Task: estimate the r²SCAN result for CdMnPa2O8 in C2, monoclinic.
Answer: formation energy relative to the convex hull 106 meV/atom, cohesion energy 6.21 eV atom⁻¹, ρ 8.46 g/cm^3 and formation energy per atom including spin-orbit coupling -2.910 eV atom⁻¹

Q: What does r²SCAN give for Ti2Co2Ga in Immm, orthorhombic?
A: The 3d-projected electron count per Ti site in the occupied bands is 2.9, the occupied Ti 3d band centre relative to EF is -2.08 eV, the 3d-projected electron count per Co site in the occupied bands is 7.9, the occupied Co 3d band centre relative to EF is -1.98 eV, the 4s-projected electron count per Ga site in the occupied bands is 1.2 and the occupied Ga 4s band centre relative to EF is -7.49 eV.

Q: What does r²SCAN+U give for CeBiFe2O6 in Pc?
A: The Js is 0.096 T.

Q: What does r²SCAN give for Cs2Co3(N3)8 in P21/c, monoclinic?
A: The formation energy per atom is 0.29 eV atom⁻¹.